{"compound": "gaseous AlCl2(SH)", "system": "name: dichloro(sulfanyl)aluminium", "method": "binary-encounter-Bethe (BEB) theory on G0W0 levels//ωB97X-D3(BJ)", "remark": "not checked against measurements", "electron-impact TICS at 100 eV [Å²]": 12.5, "electron-impact TICS at 200 eV [Å²]": 9.45, "electron-impact TICS at 500 eV [Å²]": 5.31, "electron-impact TICS at 1000 eV [Å²]": 3.16}
{"compound": "P substituting for Mo at the coincidence interface of tetragonal MoSi2(110) with Ti(0001)", "system": "most strongly compressed Mo site, area per solute 0.71 nm², surface cells matched 4:9, θ = 0.1°, ε(Ti) = 2.8% and 2.5%", "method": "DFT-r2SCAN", "remark": "not checked against measurements; an idealized interface, with no sites tried inside the Ti", "bulk-to-segregation-site energy difference for the solute, substitutional in bulk MoSi2 as reference (negative = exothermic segregation) [eV]": -1.17}
{"compound": "S-vacancy–F complex near the interface of h-BN on a single MoS2 layer", "system": "within 1L MoS2, 1.5 Å away from interface no. 1", "method": "r²SCAN+rVV10", "remark": "one site in one model; the defect moves or rebonds away from this site; includes a wider rearrangement of the stack; not checked against measurements", "F binding energy at fixed charge state q = 0 (free-atom reference, positive = bound) [eV]": 4.50, "E_bind (free F atom reference, >0 = bound), EF = E_VBM of single-layer MoS2 [eV]": 5.57, "passivation energy relative to a free F atom (positive for binding), mid-gap Fermi level of monolayer MoS2 [eV]": 4.71}
{"compound": "intermediate of the gas-phase ligand exchange Ru(Me-amd)2(CO)2 + AlCl3 → Ru(Me-amd)Cl(CO)2 + Al(Me-amd)Cl2", "system": "singlet, with both the old and the new bonds; Me-amd: N,N'-dimethylacetamidinate", "method": "ωB97X-D3(BJ)", "distance between the Al and N atoms that become bonded in the reaction [Å]": 1.87, "Al–N Mayer BO (bond made in the reaction)": 0.84}
{"compound": "β-Si3N4(0001) terminated with 6.0 NH2 and 6.0 NH groups per nm²", "system": "reaction N-H* + BEt3 → N-BEt2* + C2H6 (first ligand exchange), 1.50 nm² supercell", "method": "HSE06-D3(BJ)//r²SCAN+rVV10", "calculated thin-slab band gap including surface states before the reaction [eV]": 4.14, "E_HOMO − E_vac of the slab before the reaction step [eV]": -4.87, "pre-reaction slab LUMO (vs. vacuum) [eV]": -0.73, "calculated E_LUMO − E_HOMO of the thin slab in the TS configuration (surface states counted) [eV]": 4.32, "calculated energy gap of the reacted thin slab including surface states once any gaseous product has left [eV]": 4.34, "top of the slab's occupied states referenced to vacuum after the step once any gaseous product has left [eV]": -5.21}
{"compound": "reaction Ru(PhEt)(chd)* → Ru(chd)* + PhEt* on Ru(10-15) precovered with 1.2 PhEt per nm²", "system": "1.69 nm² cell, PhEt: ethylbenzene, chd: 1,3-cyclohexadiene", "method": "harmonic transition-state theory on r²SCAN+rVV10//rev-vdW-DF2", "remark": "the same calculation in rev-vdW-DF2 missed its lab check on clean surfaces' barriers; the saddle has no imaginary mode on a rigid slab; may be too fast, as any rise to the separated fragments isn't counted", "log10(reaction probability per collision from the gas) at 300 °C, site blocking by the layer ignored": 0.0}
{"compound": "Si0.5Ge0.5(100)-(2×1), with one F on each dimer atom", "system": "etch step (*Si)2(*SiF)GeF + HF(g) → (*Si)2GeF2 + *SiHF (HF breaking the Ge-Si dimer bond), four-coordinate germanium site, initial bond distances 1.74 Å to fluorine and 2.40, 2.41 and 2.46 Å to silicon, 1.22 nm² cell", "method": "r²SCAN+rVV10", "remark": "not checked against measurements; one random arrangement of the alloy", "reactant adsorption energy before reaction (negative means binding) [eV]": -0.58}
{"compound": "diamond (C)", "system": "point defect Os_C, charge +1, spin 1/2, about D2d symmetry, nucleus: C with 3 C at 1.51 to 1.52 Å and 1 Os at 1.83 Å, 1.83 Å from the atom with the most spin, mean of 4 alike", "method": "PBEsol on HSE06 geometries", "remark": "not a gapped ground state in this method", "isotropic ¹³C hyperfine coupling constant [MHz]": -7.09, "dipolar ¹³C hyperfine coupling constant T (A∥ = a_iso + 2T) [MHz]": 1.03, "net spin within the atom's Voronoi cell [electrons]": 0.015}